DFT results

trigonal Ti4Ga2CN (P-3m1), Pb dopant on a Ti site (Pb_{Ti}) (next to 3 C), 1 in 16 by hybrid DFT (HSE06) (remark: doubtful: it includes the strain energy of another functional's geometry) → substitutional energy 5.81 eV
9R-BaRuO3 (R-3m), Pb substituting for Ru (site 2 of 2), 1 in 6 by r2SCAN+SOC (remark: doubtful: it includes the strain energy of another functional's geometry) → substitutional energy 2.23 eV